DFT results

DFT (PBEsol) predicts that the point defect Br_Se (3-fold site) in Chevrel-phase InMo₆Se₈ (R3̄, No. 148) (site fraction 1/16) has a DOS near E_F (about ±0.4 eV) of 0.492 states/eV per atom.